DFT results

Formula; Symmetry; System; Functional; Remark; Result
Al₅W; No. 182; interstitial tungsten; r2SCAN; "not checked against measurements; its lowest form is W on Al's site plus Al interstitial; a lower path may exist; may depend on the cell's size"; "saddle-point volume minus initial-state volume for a jump along c 7.6 Å3; ν* (Vineyard), ∥ c 8.9 THz; absolute value of the imaginary vibrational frequency at the transition state for the jump along the c axis 3.2 THz"
Mo₅Si₃; No. 140; molybdenum vacancy; r2SCAN; not checked against measurements; "saddle-point volume minus initial-state volume for a jump along c -0.4 Å3; ν* (Vineyard), ∥ c 220 THz; absolute value of the imaginary vibrational frequency at the transition state for the jump along the c axis 3.8 THz"
IrSi; No. 62; iridium-on-silicon-site plus silicon monovacancy pair; r2SCAN; "not checked against measurements; the perfect crystal would probably distort at 0 K; a lower path may exist; the crystal distorts easily, so it may depend on the cell"; "saddle-point volume minus initial-state volume for a jump along c 5.2 Å3; ν* (Vineyard), ∥ c 2.9 THz; absolute value of the imaginary vibrational frequency at the transition state for the jump along the c axis 2.7 THz"
Os₂Al₃; No. 139; interstitial aluminum; r2SCAN; "not checked against measurements; uses lower magnetic states in which it wasn't relaxed"; "in-plane migration volume ΔV_m (basal plane) 0.0 Å3; Vineyard attempt frequency in the basal plane 0.90 THz; modulus of the saddle-point imaginary phonon frequency for migration perpendicular to the c axis 0.9 THz"
LuSi; No. 63; lutetium-on-silicon-site plus silicon monovacancy pair; r2SCAN; not checked against measurements; "saddle-point volume minus initial-state volume for a jump along c 7.1 Å3; ν* (Vineyard), ∥ c 32 THz; absolute value of the imaginary vibrational frequency at the transition state for the jump along the c axis 4.2 THz"
LaSi₂; No. 141; lanthanum vacancy; r2SCAN; "not checked against measurements; a lower path may exist"; "saddle-point volume minus initial-state volume for a jump along c 16.3 Å3; ν* (Vineyard), ∥ c 72 THz; absolute value of the imaginary vibrational frequency at the transition state for the jump along the c axis 2.4 THz"
Al3Nb; I4/mmm; interstitial Al, D022 structure; r2SCAN; not checked against measurements; "saddle-point volume minus initial-state volume for a jump along c 4.5 Å3; ν* (Vineyard), ∥ c 4.1 THz; absolute value of the imaginary vibrational frequency at the transition state for the jump along the c axis 4.3 THz"
CaSi; Cmcm; Ca vacancy; r2SCAN; "not checked against measurements; uses lower magnetic states in which it wasn't relaxed"; "migration volume along b 5.3 Å3; attempt frequency for hops along the b axis (Vineyard theory) 10 THz; unstable-mode frequency (magnitude) at the saddle point for diffusion along the b axis 3.1 THz"
HfAl; No. 63; aluminum vacancy; r2SCAN; not checked against measurements; "ΔV_m along a 3.0 Å3; Vineyard attempt frequency along a 21 THz; imaginary mode frequency at the transition state (absolute value), hop along a 4.2 THz"
Al₈Mo₃; No. 12; molybdenum vacancy, cell with β = 101°; r2SCAN; "not checked against measurements; a lower path may exist; uses lower magnetic states in which it wasn't relaxed"; "saddle-point volume minus initial-state volume for a jump along c 4.1 Å3; ν* (Vineyard), ∥ c 1300 THz; absolute value of the imaginary vibrational frequency at the transition state for the jump along the c axis 2.8 THz"
Al₂Ca; No. 227; interstitial aluminum; r2SCAN; not checked against measurements; "volume of migration 4.2 Å3; attempt frequency from Vineyard theory 0.45 THz; absolute value of the saddle-point imaginary phonon frequency 0.6 THz"
ZrAl; Cmcm; interstitial Al; r2SCAN; not checked against measurements; "saddle-point volume minus initial-state volume for a jump along c 1.0 Å3; ν* (Vineyard), ∥ c 33 THz; absolute value of the imaginary vibrational frequency at the transition state for the jump along the c axis 1.7 THz"
RhSi; No. 62; rhodium vacancy; r2SCAN; "not checked against measurements; a lower path may exist"; "migration volume along b 5.6 Å3; attempt frequency for hops along the b axis (Vineyard theory) 71 THz; unstable-mode frequency (magnitude) at the saddle point for diffusion along the b axis 2.3 THz"